Simulation summary

formula & symmetry & case & functional & result \\
\hline
NbMo3 & R-3m & - & r²SCAN & DOS within ~0.2 eV of E$_{F}$ 0.449 states/eV per atom; average electron speed at the Fermi level 7.912 10⁵ m/s \\
W$_{2}$Nb & #139 & with the lattice vectors of W$_{2}$Mo & GGA-PBEsol & DOS within ~0.2 eV of E$_{F}$ 0.380 states/eV per atom; average electron speed at the Fermi level 8.789 10⁵ m/s; Drude ħω_p (rms average over x, y and z) 7.542 eV; unscreened plasma energy in the basal plane 7.722 eV; ħω_p,c 7.168 eV; ρ × λ (directional average) 8.710 10⁻¹⁶ Ω m² \\
W$_{2}$B & #140 & - & LDA & DOS within ~0.2 eV of E$_{F}$ 0.572 states/eV per atom \\
BaPbNb$_{2}$O$_{6}$ & #99 & - & GGA-PBE & DOS within ~0.2 eV of E$_{F}$ 0.288 states/eV per atom \\